r2SCAN+rVV10 predicts that the reaction BCl3 → BCl2* + Cl* (dissociative adsorption) on clean (100) surface of TiN (surface supercell of 1.16 nm²) (remark: not checked against measurements) has an adsorption energy of the reactant before it reacts (negative values mean binding) of -2.43 eV, a ΔE_rxn from the separated reactants to the product of -2.38 eV and an E_rxn at the most stable site found (product vs. separated reactants) of -2.64 eV.
r2SCAN+rVV10 predicts that the etch step (*Si)SiI3 + HI(g) → *SiH + SiI4(g) (HI breaking the last Si-Si back bond) on (111) surface of silicon with every outermost atom terminated by a single hydrogen atom (in-plane cell area of 1.15 nm²) (remark: not checked against measurements) has a ΔE_ads prior to reaction (< 0 when bound) of -0.23 eV and a ΔE (separated reactants → separated products) of -0.35 eV.
rev-vdW-DF2//r2SCAN+rVV10 predicts that the etch step NF3(g) → 3 F (each on 1 Al) + N (on 1 Al and 1 N), with the surface's Al-N formed, and Al-N, Al-N and Al-N parted (NF3 breaking its N-F bond) on adsorbate-free AlN(10-10) (in-plane cell area of 0.93 nm²) (remark: not checked against measurements; crowded by its periodic images) has a ΔE_ads prior to reaction (< 0 when bound) of -0.41 eV and a reaction energy ΔE_r (product relative to isolated reactants) of -10.02 eV.
HSE06-D3(BJ)//r2SCAN+rVV10 with a ωB97M-V cluster correction predicts that the reaction O-H* + WCl6 → O-WCl5* + HCl (first ligand exchange) on α-cristobalite SiO2(101) with 4.9 single silanols per nm² (1.63 nm² cell) (remark: not checked against measurements) has a ΔE_ads of the pre-reaction complex (negative when bound) of -0.64 eV, a ΔE_rxn (separated reactants → separated products) of -0.93 eV, a ΔE_rxn from separated reactants to products still adsorbed on the surface of -1.14 eV and an energy required to desorb the gaseous product of 0.21 eV.
HSE06-D3(BJ)//r2SCAN+rVV10 gives the reaction Ga(CH3)3(g) + H* → Ga(CH3)2* + CH4(g) (exchange with a surface group; the two bonds swap partners) at a surface Ge atom on hydrogen-passivated germanium (110) surface (surface supercell of 1.36 nm²) (remark: not checked against measurements) an adsorption energy of the reactant before it reacts (negative values mean binding) of -0.54 eV, a ΔE_rxn from the separated reactants to the separated products of -1.20 eV, a reaction energy to the adsorbed product state, referenced to the separated reactants, before desorption of -1.36 eV and a ΔE_des of the gaseous product of 0.16 eV.
HSE06-D3(BJ)//r2SCAN+rVV10 gives the ligand transfer F* + BCl3 → Cl* + BFCl2, which hands Cl to a top La atom (originally bonded to 9 F; already with 1 Cl in place of as many F) on LaF3(0001) (cell area 1.33 nm²) (remark: not checked against measurements) a ΔE_ads before reaction (negative if bound) of -1.39 eV.
RPBE//r2SCAN+rVV10 gives the etch step *InF + HF(g) → *InF-F + H (on 1 O) (HF splitting its H-F bond) on fluorinated bixbyite In2O3(111) surface with 3.4 bridging F/nm² (at a site with one In that starts bonded to O at 2.15, O at 2.16, O at 2.20, O at 2.25, O at 2.27 and F at 2.28 Å, 1.78 nm² cell) (remark: not checked against measurements) a ΔE_ads prior to reaction (< 0 when bound) of -0.53 eV and a reaction energy ΔE_r (product relative to isolated reactants) of -0.46 eV.
HSE06-D3(BJ)//r2SCAN+rVV10 with a CCSD(T) cluster correction predicts that the etch step (*C)3Si• + SF4(g) → (*C)3SiF + SF3(g) (the dangling bond taking F from SF4) on 4H-SiC(0001) surface with each topmost Si atom terminated by one H atom (in-plane cell area of 0.98 nm²) (remark: not checked against measurements; on the hexagonally stacked one of this polytype's two terraces) has a ΔE_ads prior to reaction (< 0 when bound) of -0.18 eV and an E(adsorbed products) − E(separated reactants) of -2.89 eV.